First-principles data

- rhombohedral BaCo₂V₂O₈ in R-3: r²SCAN+U C15 4.7 GPa
- cubic Ta₂NbMo in Fm-3m: r2SCAN mean Bader charge on tantalum atoms 0.25 e, mean Bader charge on niobium atoms 0.18 e, mean Bader charge on molybdenum atoms -0.69 e
- monoclinic Cu₂O in P2₁/m: r2SCAN g(EF) 0.014 per eV per atom
- VMoRh6 in P4/mmm: r2SCAN V 3d PDOS at EF (states/eV/V atom) 0.85, Mo 4d PDOS at EF (states/eV/Mo atom) 0.57, Rh 4d PDOS at EF (states/eV/Rh atom) 0.53